First-principles data

[optPBE-vdW] ZrPd6Zn (P4/mmm, tetragonal), neutral vacant Zn site (VZn), 32-atom supercell, referenced to the pure elements (remark: doubtful: it includes the strain energy of another functional's geometry): formation enthalpy = 2.27 eV
[r2SCAN meta-GGA] GaSiTe4 (I-4), Br substituting for Te, 1 in 20: substitution energy = -1.12 eV
[DFT (PBEsol)] R-phase BiFeO3, Li at the Fe position (LiFe), 1 out of 8: total spin moment ms of the cell = 3 μB, highest spin moment of any atom = 3.504 μB
[r2SCAN meta-GGA] Ti8C5 (R-3m, rhombohedral), Cl at the C position (ClC) (site 2 of 3), 20% Cl-doped: a = 6.294 Å, lattice parameter c = 15.04 Å, average distance from the impurity site to the 6 nearest atoms = 2.342 Å, per-atom volume change ΔV/V0 = 7.094 %
[HISS+SOC] Ca3IrAl3Si2(10-10) (P-62m, hexagonal), 17.8 Å thick film: electron work function = 2.90 eV
[HSE06+D3] InSbSe3 (P3m1, trigonal), nanosheet, 1L (remark: doubtful): ionization potential (IP) = 5.57 eV
[r2SCAN meta-GGA] InGaNAs(11-20) (P3m1, trigonal), 5.6 Å thick film: calculated energy band gap = 0.72 eV
[HSE06 hybrid DFT] chalcopyrite ZnSnAs2 (I-42d, tetragonal): calculated largest gap near EF = 0.709 eV, calculated gap between the highest occupied and lowest unoccupied levels = 0.709 eV; vs lab value: band gap = 0.67 eV
[r2SCAN+D3(BJ)] At2BrCl5 (Cm, monoclinic) (remark: doubtful: it relaxed to a cell whose proportions differ from the given one's by over 8%): volume per atom = 32.6 Å^3/atom
[r2SCAN-L] NbMo3Al2C2 (P3m1), Sn substituting for Al (next to 6 Al, 3 Mo and 3 Nb), 1 in 8 (remark: doubtful: it includes the strain energy of another functional's geometry): substitution energy = 0.98 eV
[r2SCAN+D3(BJ)] Ta2Ge (I4/mcm, tetragonal): density of states within about 0.2 eV of the Fermi energy = 0.555 states/eV per atom
[r2SCAN meta-GGA] CdZn2Te3 (Cc, monoclinic), Tl at the Cd position (TlCd), 1 out of 6 (remark: doubtful: the moment doesn't fit the electron count, so bands are partly filled on this k-mesh): total spin moment ms of the cell = 0.889 μB, highest spin moment of any atom = 0.154 μB
[r2SCAN meta-GGA] Ba2V2O7 (C2/m, monoclinic): enthalpy of formation = -2.99 eV/atom
[r2SCAN+D3(BJ)] NbMo2Se6, nanosheet: ionization potential (IP) = 5.62 eV
[TPSSh] Cu2CdGeTe4 (I-42m) (remark: doubtful): calculated largest gap near EF = 0.492 eV
[r2SCAN meta-GGA] Ta2TiC3 (P-3m1, trigonal), N at the C position (NC) (site 4 of 4), 1 out of 24: a = 3.129 Å, lattice parameter c = 15.28 Å, average distance from the impurity site to the 6 nearest atoms = 2.278 Å, per-atom volume change ΔV/V0 = -0.116 %
[r2SCAN meta-GGA] D0a MoNi3: enthalpy of formation = -0.05 eV/atom
[HSE06 hybrid DFT] ScCuSSe (C2/m, monoclinic): calculated energy band gap = 1.77 eV
[BEEF-vdW] BaAu4As2, film with its surfaces parallel to the (100) planes, about 12 Å thick, orientation given in the ordered crystal's axes, with mercury in place of the outermost gold: calculated energy band gap = 0.00 eV
[PBEsol+U] V2MoO6(001) (P42/mnm, tetragonal), 16.5 Å thick film: electron work function = 4.18 eV
[r2SCAN meta-GGA] Cd5Zn3S3Se5 (P3m1), P substituting for S (site 1 of 3), 1 in 9: substitution energy = 2.30 eV
[N12] Y2Mn3FeSi4 (P-4m2), Co substituting for Fe, 1 in 4 (remark: doubtful: it includes the strain energy of another functional's geometry): substitution energy = -0.40 eV
[r2SCAN meta-GGA] RhIn5 (Pmma, orthorhombic), Tl at the In position (TlIn) (site 2 of 4), 1 out of 20: substitution energy = 0.13 eV
[optB88-vdW] Rh2NiAl3 (P4/mmm, tetragonal): density of states within about 0.4 eV of the Fermi energy = 0.400 states/eV per atom